hexagonal La2O3, pair made of a La vacancy and a Hf dopant on a La site (V_La–Hf_La), charge -3, spin 1/2, about C1 symmetry, nucleus: La with 7 O at 2.38 to 2.82 Å, with the most spin
functional: r²SCAN on HSE06 geometries
remark: not fully relaxed; probably depends on the cell's size
net spin on the atom (in its Voronoi cell): 0.104 electrons

monoclinic HfO2 in P21/c, pair made of an Y dopant on a Hf site and a Sn dopant on a Hf site (Y_Hf–Sn_Hf), charge +1, spin 1, about C1 symmetry, nucleus: Hf with 7 O at 2.01 to 2.34 Å, 3.8 Å from the atom with the most spin
functional: r²SCAN on HSE06 geometries
net spin on the atom (in its Voronoi cell): -0.015 electrons